| formula | space group | case | functional | result |
|---|---|---|---|---|
| HfRh6Sn | P4/mmm | - | M06-SX | density of states within about 0.2 eV of the Fermi level 0.318 states/eV per atom |
| K2NiCl5 | I4mm | using the Rb2NiCl5 cell parameters | r2SCAN | mean distance to the nearest neighbour 2.522 Å; mean distance from the K site to its 10 nearest neighbours 3.470 Å |